First-principles data

C4H8Cl3GaO (P2_1/m, No. 11) was studied in r²SCAN+rVV10, where its shortest H–C distance equals 1.09 Å, its shortest C–O distance equals 1.47 Å, its shortest Ga–O distance equals 1.94 Å and its shortest Ga–Cl distance equals 2.15 Å.
Within r2SCAN, Ca2PdCu3Sb4 (P-4m2) is found to have a shortest Cu–Sb distance of 2.51 Å, a shortest Pd–Sb distance of 2.67 Å and a shortest Ca–Sb distance of 3.34 Å.
Na6 O1 Se2 (P-3m1, No. 164) was studied in r2SCAN, where its shortest Na–O distance equals 2.25 Å and its shortest Na–Se distance equals 3.01 Å.
Within r²SCAN+U, Cd1 Cl6 Tl1 U1 (P-31c, No. 163) is found to have a shortest Cd–Cl distance of 2.65 Å, a shortest U–Cl distance of 2.78 Å and a shortest Tl–Cl distance of 3.22 Å.